DFT results

reaction Ru(hfac)2(CO)2* → Ru(CF3C(O)CC(CF3)O)(hfac)(CO)2* + H* on Ru(0001) precovered with 0.6 hfac per nm², 1.59 nm² cell, hfac: hexafluoroacetylacetonate by harmonic transition-state theory on rev-vdW-DF2 (remark: this method missed its lab check on clean surfaces' barriers; an adsorbed state may be short-lived; may be too fast, as any rise to the separated fragments isn't counted) -> 200 °C forward rate constant, log10(k/s⁻¹) 5.4, 300 °C forward rate constant, log10(k/s⁻¹) 6.8, 400 °C forward rate constant, log10(k/s⁻¹) 7.8
Ni(tmeda)(C2H4)Cl adsorbed on Al-terminated NiAl(100), tmeda: tetramethylethylenediamine by RPBE//rev-vdW-DF2 (remark: the same calculation in rev-vdW-DF2 missed its lab check; a bond is so stretched that an adsorbate may be little more than its pieces; some starts fell apart, so it may be short-lived) -> formation energy w.r.t. Ni(s) + CH4(g) + NH3(g) + HCl(g) + H2(g) 7.87 eV